* (112̄0)-oriented Y₃PS₂ surface (P3̄m1, No. 164), 7.8 Å thick layer: PET-OMat-S (machine-learned potential) surface energy 1.12 J/m^2
* ZnTe (P6422), Ni substituting for Zn, 1 in 12: MS-PBEl (remark: doubtful: the moment doesn't fit the electron count, so bands are partly filled on this k-mesh) net μ_spin per cell 1.777 μ_B, largest local magnetic moment (spin contribution) 1.105 μ_B
* VCo3Ga2 (P4/mmm), (110) surface, 5.7 Å film: DFT (r2SCAN) (remark: doubtful) surface energy 1.66 J/m^2
* WMnPd14 (P4/mmm), neutral Pd vacancy (site 4 of 5), 32-atom cell: HISS (remark: doubtful: the cells may be in different spin or electronic states, so their differences needn't come from the stated change) N(E) within ~0.4 eV of EF 0.451 states/eV per atom, spin polarization P close to the Fermi level -19.89 %, net μ_spin per cell 10.16 μ_B